Simulation summary

Task: estimate the DFT-HSE06 result for NbPd2 in Immm (at 3 GPa).
Answer: cell volume per atom 15.2 Å^3/atom